Calculated properties

1. otherwise hydrogen-terminated Si(001) 2x1 surface, reaction Ge2H6(g) → GeH3* + GeH3* (dissociative adsorption) at the two atoms of one dimer (bare Si and bare Si), surface cell area 2.36 nm²: r2SCAN+rVV10 newly formed Ge-Si bond length in the product (shorter of two) 2.37 Å, newly formed Ge-Si bond length in the product (longer of two) 2.37 Å